DFT results

r²SCAN run on Th3CO4 (space group R-3m) finished: crystallographic density Dx = 10.06 g/cc, formation energy with respect to competing phases = 33 meV per atom, crystal binding energy relative to isolated atoms = 7.82 eV per atom
r²SCAN run on CsPt2CuSi (space group I4mm) finished: crystallographic density Dx = 8.38 g/cc, crystal binding energy relative to isolated atoms = 4.34 eV per atom, Fermi-level density of states = 0.272 per eV per atom
r²SCAN run on Tl12Ru12O41 (space group I-4m2) finished: crystallographic density Dx = 8.93 g/cc, formation energy with respect to competing phases = -1 meV per atom, crystal binding energy relative to isolated atoms = 4.39 eV per atom
r2SCAN+U+rVV10 run on Cu(NO3)2 (space group Pmc21) finished: crystallographic density Dx = 2.59 g/cc, formation energy with respect to competing phases = 15 meV per atom